Formula & Symmetry & System & Theory & Remark & Result \\
\hline
Mo₃W₄ & Fmm2, #42 & -1.5% (001) biaxial strain & PET-OMAD-S (machine-learned potential) & - & strain energy per atom 9.741 meV atom⁻¹; half-trace of the in-plane stress tensor (compression negative) -6.875 GPa \\
GeSi5C5Sn & R3 & +2% biaxial strain in the (0001) plane & DFT-PBE & - & strain energy per atom 13.16 meV atom⁻¹; half-trace of the in-plane stress tensor (compression negative) 7.936 GPa \\
rock-salt ZnO & - & -0.5% (001) biaxial strain & r2SCAN+D3(BJ)-ATM & - & strain energy per atom 0.375 meV atom⁻¹; half-trace of the in-plane stress tensor (compression negative) -1.253 GPa \\
MnP-type NiSi & Pnma & +2% uniaxial strain along [001], other dimensions held & PET-OMat-S (machine-learned potential) & - & strain energy per atom 3.417 meV atom⁻¹; uniaxial normal stress (compression negative) 4.398 GPa \\
Sc3CoC4 & Immm & +3% biaxial strain in the (001) plane & PET-MAD-S 1.6 (machine-learned potential) & - & strain energy per atom 20.43 meV atom⁻¹; half-trace of the in-plane stress tensor (compression negative) 9.509 GPa \\
trigonal Ge₂Bi₂Te₅ & - & -1.5% biaxial strain in (0001), no Poisson relaxation & DFT (LDA) & - & strain energy per atom 4.977 meV atom⁻¹; half-trace of the in-plane stress tensor (compression negative) -1.842 GPa \\
MoZrN₂ & C2/m, #12 & -0.8% (001) biaxial strain & PET-MAD-S 1.6 (machine-learned potential) & - & strain energy per atom 1.664 meV atom⁻¹; half-trace of the in-plane stress tensor (compression negative) -2.997 GPa \\
CdZn3S2Se2 & Cmm2 & +2.4% biaxial strain in the (100) plane, other dimensions held & Stillinger-Weber (force field) & - & strain energy per atom 13.25 meV atom⁻¹; half-trace of the in-plane stress tensor (compression negative) 3.799 GPa \\
Al₆TaTi & Cmmm, #65 & -3% (010) biaxial strain & PET-OMAD-S (machine-learned potential) & - & strain energy per atom 27.31 meV atom⁻¹; half-trace of the in-plane stress tensor (compression negative) -9.915 GPa \\
ordered Hg₀.₅Zn₀.₅Se & P3m1, #156 & +1.6% (101̄0) biaxial strain & DFT-PBE & - & strain energy per atom 2.997 meV atom⁻¹; half-trace of the in-plane stress tensor (compression negative) 1.238 GPa \\
Pt₂TiS₂Se₄ & - & two-dimensional crystal, uniaxial ε = -1% along the shortest lattice translation & SevenNet-0+D3(BJ) (machine-learned potential) & - & strain energy per atom 0.354 meV atom⁻¹; uniaxial membrane stress (negative in compression) -0.352 N/m \\
MgZnSn2O6 & R3 & +2% biaxial strain in the (11-20) plane & rigid-ion Morse (force field) & - & strain energy per atom 6.856 meV atom⁻¹; half-trace of the in-plane stress tensor (compression negative) 4.579 GPa \\
W2MoN3 & Amm2 & +2% biaxial strain in the (001) plane, other dimensions held & MACE-MPA-0 (machine-learned potential) & - & strain energy per atom 25.22 meV atom⁻¹; half-trace of the in-plane stress tensor (compression negative) 19.20 GPa \\
WS₂ & - & two-dimensional crystal, under an in-plane biaxial strain of +2% & DFT-PBE & - & strain energy per atom 12.10 meV atom⁻¹; mean in-plane stress (σxx + σyy)/2 (negative in compression) 3.268 N/m \\
Ni₂CoCu₃P₃ & Amm2, #38 & -0.5% (010) biaxial strain & PET-MAD-S 1.6 (machine-learned potential) & - & strain energy per atom 0.376 meV atom⁻¹; half-trace of the in-plane stress tensor (compression negative) -1.073 GPa \\
Ge₂SiN₄ & Pm, #6 & under uniaxial strain of +2% in the [010] direction, other dimensions fixed & DFT (LDA) & doubtful & strain energy per atom 6.315 meV atom⁻¹ \\